{"formula": "RuCo4NiIn2", "sg": "R-3m, rhombohedral", "xc": "r²SCAN", "average volume per atom [Å³/atom]": 13.4}
{"formula": "V2Ir3Zn", "sg": "P4/mmm", "xc": "LDA", "electronic density of states near the Fermi level (within about 0.4 eV) [states/eV per atom]": 0.857}